Calculated properties

* Ag$_{2}$HgSiSe$_{4}$ [Pmn2$_{1}$, orthorhombic]: r2SCAN meta-GGA net spin moment 0.00 μ_B/atom
* Ba2SrTi2O7 [I4/mmm]: r2SCAN meta-GGA net spin moment 0.00 μ_B/atom
* BiSbTe3 [P2/m]: rev-vdW-DF2 net spin moment 0.00 μ_B/atom
* NaAg$_{11}$V$_{12}$F$_{72}$ [C2/m, monoclinic]: r2SCAN meta-GGA net spin moment 0.00 μ_B/atom